Computed values

Compound; Symmetry; Functional; Total magnetic moment per atom [Bohr magnetons per atom]
TiPt2Al4; R-3m; DFT (r2SCAN); 0.1